tetragonal Sr2Ni3RhSb4 (P-4m2) | r²SCAN | ⟨q_Bader⟩(Sr) 1.40 e | ⟨q_Bader⟩(Ni) -0.34 e | ⟨q_Bader⟩(Rh) -0.72 e | ⟨q_Bader⟩(Sb) -0.26 e
triclinic C9H10AsNO4 (P-1) | r2SCAN+rVV10 | ⟨q_Bader⟩(C) 0.15 e | ⟨q_Bader⟩(H) 0.24 e | ⟨q_Bader⟩(As) 2.49 e | ⟨q_Bader⟩(O) -1.23 e | ⟨q_Bader⟩(N) -1.35 e
D022-MgAl3 | r²SCAN | ⟨q_Bader⟩(Mg) 1.55 e | ⟨q_Bader⟩(Al) -0.52 e
orthorhombic KNbWO6 (Ima2) | r²SCAN | ⟨q_Bader⟩(K) 0.91 e | ⟨q_Bader⟩(Nb) 2.91 e | ⟨q_Bader⟩(W) 3.14 e | ⟨q_Bader⟩(O) -1.16 e
cubic Ni3Te4 (Fd-3m) | r²SCAN | ⟨q_Bader⟩(Ni) 0.08 e | ⟨q_Bader⟩(Te) -0.06 e
trigonal C6H15SSb (P31c) | r2SCAN+rVV10 | ⟨q_Bader⟩(C) -0.20 e | ⟨q_Bader⟩(Sb) 1.66 e | ⟨q_Bader⟩(H) 0.03 e | ⟨q_Bader⟩(S) -0.94 e
trigonal NaTl3Mn2Br9 (P-3m1) | r2SCAN+U+rVV10 | ⟨q_Bader⟩(Na) 0.86 e | ⟨q_Bader⟩(Tl) 0.77 e | ⟨q_Bader⟩(Mn) 1.40 e | ⟨q_Bader⟩(Br) -0.66 e
tetragonal Cs2Cu2TiSe4 (P42/mcm) | r2SCAN+rVV10 | ⟨q_Bader⟩(Cs) 0.78 e | ⟨q_Bader⟩(Cu) 0.35 e | ⟨q_Bader⟩(Ti) 1.61 e | ⟨q_Bader⟩(Se) -0.97 e
Ti3RuPd2 (P4/mmm) | r²SCAN | ⟨q_Bader⟩(Ti) 1.39 e | ⟨q_Bader⟩(Ru) -1.53 e | ⟨q_Bader⟩(Pd) -1.32 e
tetragonal Sr3Cu2O7 (I4/mmm) | r²SCAN | ⟨q_Bader⟩(Sr) 1.61 e | ⟨q_Bader⟩(Cu) 1.44 e | ⟨q_Bader⟩(O) -1.10 e
orthorhombic Ta3Nb2W (Imma) | r²SCAN | ⟨q_Bader⟩(Ta) 0.20 e | ⟨q_Bader⟩(Nb) 0.16 e | ⟨q_Bader⟩(W) -0.91 e
cubic Ba2TaWO6 (Fm-3m) | r2SCAN+U | ⟨q_Bader⟩(Ba) 1.58 e | ⟨q_Bader⟩(Ta) 2.93 e | ⟨q_Bader⟩(W) 2.09 e | ⟨q_Bader⟩(O) -1.36 e